Calculated properties

## unsupported 6-cation-layer HfO2 (010) slab cleaved from the monoclinic P21/c phase, with 2 H2O taken up on each face per 26 Å² cell
HSE06 on r²SCAN+rVV10 geometries results
remark: the same calculation in r2SCAN+rVV10 missed its lab check
surface energy (mean of both faces, relative to the crystal and free H2O at 0 K): -0.11 J m⁻²
mean H2O uptake energy per molecule, relative to the adsorbate-free film (negative if downhill): -1.270 eV

## freestanding (001) film of orthorhombic TiO2 (brookite, space group Pbca) with a thickness of 6 cation layers, indexed on a 9.2 × 5.4 × 5.1 Å cell, with 1 NH3 taken up on each face per 50 Å² cell
PBEsol on r²SCAN+rVV10 geometries results
remark: not checked against measurements
surface energy (mean of both faces, relative to the crystal and free NH3 at 0 K): 0.72 J m⁻²
mean NH3 uptake energy per molecule, relative to the adsorbate-free film (negative if downhill): -0.985 eV

## MoSi2, (3 2 -1) surface plane, C11b structure, unreconstructed, vicinal to (110), third lowest-energy edge termination in PBEsol at midway chemical potentials, whose least coordinated atom is Mo with 5 neighbours, with 1 fewer Si atom per period than the crystal and its terraces would have
GGA-PBEsol results
remark: not checked against measurements
surface energy (chemical potentials midway between the pure elements' limits): 2.97 J m⁻²

## unsupported 6-cation-layer Hf0.5Zr0.5O2 (100) slab cleaved from the monoclinic P21/c phase, Hf and Zr in alternate planes, with 1 HF taken up on each face per 27 Å² cell
one-shot HSE06 on r²SCAN+rVV10 orbitals and geometries results
remark: not checked against measurements
surface energy (mean of both faces, relative to the crystal and free HF at 0 K): 0.44 J m⁻²
relative energy ΔE taking the bulk m-phase (P21/c) and isolated HF at 0 K as zero: 124.4 meV per cation
mean HF uptake energy per molecule, relative to the adsorbate-free film (negative if downhill): -2.195 eV

## free-standing rock-salt (Fm-3m) AlN(100) slab with 5 cation layers, bare
LDA on r²SCAN+rVV10 geometries results
remark: not checked against measurements
surface energy (mean of both faces): 1.71 J m⁻²
energy difference ΔE relative to the bulk P63mc wurtzite polymorph: 534.8 meV per cation
energy of the crystal that it was cut from relative to the bulk wurtzite (P63mc) phase: 188.1 meV per cation
absolute vacuum-level difference between the two surfaces: 0.00 eV

## (113)-oriented orthorhombic TiSi2 surface (space group Fddd, orthorhombic), outer planes as cut: Si/Si/Ti/Ti at depths of 0.0/0.6/0.8/1.4 Å, axes: 4.8 × 8.3 × 8.5 Å
r²SCAN+rVV10//rev-vdW-DF2 results
remark: not checked against measurements
surface energy: 2.35 J m⁻²

## a free-standing (001) film of 6 cation layers cut from polar orthorhombic (Pca21) ZrO2, polar axis c, with 1 × (O replaced by N on the positive face and H⁺ added on the negative face) per 27 Å² cell
LDA on r²SCAN+rVV10 geometries results
remark: not checked against measurements
surface energy (mean of both faces, relative to the crystal and free NH3 and H2O at 0 K): 2.34 J m⁻²
E_form referenced to monoclinic P21/c bulk and free molecular NH3 and H2O at 0 K: 690.9 meV per cation
parent-crystal ΔE vs. bulk monoclinic (P21/c): 40.1 meV per cation

## (10-10) slab in vacuum with 6 cation layers cleaved from bulk wurtzite ZnO (space group P6_3mc), 2×1 cell, with 2 H2O taken up on each face per 34 Å² cell
one-shot HSE06 on r²SCAN+rVV10 orbitals and geometries results
remark: the same calculation in r2SCAN+rVV10 missed its lab check
surface energy (mean of both faces, relative to the crystal and free H2O at 0 K): -0.20 J m⁻²
mean H2O uptake energy per molecule, relative to the adsorbate-free film (negative if downhill): -1.267 eV

## a free-standing (-201) film of 6 cation layers cut from β (C2/m) Ga2O3, indexed on a 12.2 × 3.0 × 5.8 Å cell, 2×1 cell, with 1 H2O taken up on each face per 45 Å² cell
r²SCAN on r²SCAN+rVV10 geometries results
remark: the same calculation in r2SCAN+rVV10 missed its lab check
surface energy (mean of both faces, relative to the crystal and free H2O at 0 K): 0.52 J m⁻²
mean H2O uptake energy per molecule, relative to the adsorbate-free film (negative if downhill): -1.557 eV